Calculated properties

formula & space group & system & theory & remark & result \\
\hline
Hf4O & R-3 & - & HSE06 & - & calculated gap between filled and empty levels 0.000 eV \\
LaRhGa & #129 & zinc substitutional on gallium (Zn_{Ga}), 1 in 8 & r2SCAN+rVV10+SOC & - & density of states within about 0.4 eV of the Fermi level 0.681 states/eV per atom \\
TlTaF6(11-20) & #166 & 11.6 Å film & MS1 & doubtful: it includes the strain energy of another functional's geometry & surface energy 0.1 J/m² \\
Rb3TaS2Se2 & Fmm2 & As substituting for S, 12.5% As & PBEsol & - & net spin moment of the cell 1 μB; largest spin moment on one atom 0.332 μB \\